First-principles data

TaHf2Se6 (C2/m) was studied in DFT-LDA, where its electronic density of states near the Fermi level (within about 0.2 eV) equals 0.331 states/eV per atom.
Within HISS, FeNi3Ag (Cmcm) is found to have a net magnetic moment μ of 1.1 μB/atom.
Within r2SCAN meta-GGA, WMoRuNi (Pmm2) (uniaxial strain ε = +0.8% along [010]) is found to have a longest W bond length in the first coordination shell of 2.747 Å and an average strain perpendicular to the loading direction of -0.248 %.
Within r2SCAN meta-GGA, Au5Al (P4/mmm) (+0.8% biaxial strain parallel to (001)) is found to have an electronic density of states near the Fermi level (within about 0.2 eV) of 0.278 states/eV per atom, a ΔE vs. the undeformed cell of 0.743 meV/atom and a half-trace of the in-plane stress tensor (compression negative) of 0.989 GPa.
Within DFT (PBEsol), RuCoAg2Al6 (P3m1) is found to have an electronic density of states near the Fermi level (within about 0.2 eV) of 0.348 states/eV per atom.
TaRu2In (Fm-3m) ([110], [001] shear strain component = +2.25%) was studied in DFT (PBEsol), where its calculated E_g equals 0.0 eV.
Within MACE-MPA-0 (machine-learned potential), IrNiP (P4/nmm) is found to have a formation enthalpy of -0.4 eV atom⁻¹.
CH7Ga3O (P-1) (-2.4% biaxial strain in the (010) plane) was studied in rVV10 (remark: doubtful), where its electron effective mass m* equals 3.65 m0.
In2Au4SbBi (Cmme) was studied in PET-MAD-S 1.6 (machine-learned potential), where its compression modulus equals 78 GPa.
Au3Ga2 (P-3m1) was studied in DFT (PBEsol), where its volume equals 18 A^3/atom.
Within SevenNet-0 (machine-learned potential), Ba5As2OSe (P4/mmm) is found to have a compression modulus of 27 GPa.
CoPt2In3 (P-3m1) was studied in DFT-LDA, where its net magnetic moment μ equals 0.2 μB/atom.